Simulation summary

1. zircon-type HfSiO4, oxygen monovacancy (V_O), charge -1, spin 1/2, about Cs symmetry, nucleus: O with 1 Si at 1.62 Å and 2 Hf at 2.10 to 2.24 Å, 2.24 Å from the atom with the most spin, mean of 2 alike: PBEsol on HSE06 geometries (remark: this charge is never the stable one) isotropic ¹⁷O hyperfine coupling a -10.8 MHz, axial ¹⁷O hyperfine coupling b (A∥ = a + 2b) -3.62 MHz, quadrupole coupling eQVzz/h of ¹⁷O -2.72 MHz, net spin on the atom (in its Voronoi cell) 0.039 electrons
2. monoclinic HfO2, iron-on-hafnium substitution (Fe_Hf), charge -2, spin 2, about C1 symmetry, nucleus: O with 3 Hf at 2.11 to 2.19 Å and 1 Fe at 2.23 Å, 2.23 Å from the atom with the most spin, mean of 2 alike: r²SCAN on HSE06 geometries (remark: in a test radical the isotropic part was over 25% off the all-electron value) isotropic ¹⁷O hyperfine coupling a -8.30 MHz, axial ¹⁷O hyperfine coupling b (A∥ = a + 2b) -1.47 MHz
3. α-quartz SiO2 (P3221), interstitial O next to interstitial O, charge +1, spin 1/2, about C2 symmetry, nucleus: O with 2 Si at 1.62 to 1.63 Å, 2.57 Å from the atom with the most spin, mean of 2 alike: DD-PBE0 on HSE06 geometries isotropic ¹⁷O hyperfine coupling a -6.26 MHz, axial ¹⁷O hyperfine coupling b (A∥ = a + 2b) -2.05 MHz, quadrupole coupling eQVzz/h of ¹⁷O -5.73 MHz, net spin on the atom (in its Voronoi cell) 0.009 electrons
4. wurtzite ZnO (P63mc), vacancy of Zn, charge 0, spin 1, about Cs symmetry, nucleus: O with 3 Zn at 1.89 to 1.90 Å, 3.51 Å from the atom with the most spin: r²SCAN on HSE06 geometries (remark: in a test radical the isotropic part was over 25% off the all-electron value) isotropic ¹⁷O hyperfine coupling a -8.40 MHz, axial ¹⁷O hyperfine coupling b (A∥ = a + 2b) -8.54 MHz
5. cubic In2O3, copper-on-indium substitution (Cu_In), charge -1, spin 1/2, on the In site with 6 O at a mean 2.19 Å, about C2 symmetry, nucleus: O with 3 In at 2.13 to 2.18 Å and 1 Cu at 2.17 Å, 2.17 Å from the atom with the most spin, mean of 2 alike: DD-PBE0 on HSE06 geometries isotropic ¹⁷O hyperfine coupling a -24.8 MHz, axial ¹⁷O hyperfine coupling b (A∥ = a + 2b) -8.94 MHz, quadrupole coupling eQVzz/h of ¹⁷O 1.26 MHz, net spin on the atom (in its Voronoi cell) 0.049 electrons
6. β-Ga2O3, hydrogen–iron defect pair (H_i–Fe_Ga), charge +1, spin 5/2, on the Ga site with 6 O at a mean 2.00 Å, about Cs symmetry, nucleus: O with 3 Ga at 1.87 to 2.10 Å and 1 Fe at 1.97 Å, 1.97 Å from the atom with the most spin: r²SCAN on HSE06 geometries (remark: in a test radical the isotropic part was over 25% off the all-electron value) isotropic ¹⁷O hyperfine coupling a -13.5 MHz, axial ¹⁷O hyperfine coupling b (A∥ = a + 2b) -3.70 MHz
7. ZnGaInO4 (P2/m), sulfur-on-oxygen substitution (S_O), Ga and Zn ordered in rows, charge +3, spin 1/2, on the O site with 3 In and 1 Zn at a mean 2.12 Å, about C1 symmetry, nucleus: O with 1 S at 1.63 Å, 1 Ga at 1.98 Å and 1 Zn at 2.19 Å, 1.63 Å from the atom with the most spin: PBEsol on HSE06 geometries (remark: this charge is never the stable one) isotropic ¹⁷O hyperfine coupling a -5.32 MHz, axial ¹⁷O hyperfine coupling b (A∥ = a + 2b) -14.0 MHz, quadrupole coupling eQVzz/h of ¹⁷O -9.17 MHz, net spin on the atom (in its Voronoi cell) 0.079 electrons
8. m-ZrO2, iron-on-zirconium substitution (Fe_Zr), charge 0, spin 2, about C1 symmetry, nucleus: O with 3 Zr at 2.10 to 2.20 Å and 1 Fe at 2.31 Å, 2.31 Å from the atom with the most spin: DFT-HSE06 (remark: the ground state is unsure) isotropic ¹⁷O hyperfine coupling a -9.62 MHz, axial ¹⁷O hyperfine coupling b (A∥ = a + 2b) -2.79 MHz, quadrupole coupling eQVzz/h of ¹⁷O -1.25 MHz, field-gradient asymmetry η 0.22, net spin on the atom (in its Voronoi cell) 0.054 electrons, net s spin on the atom (in its PAW sphere) 0.005 electrons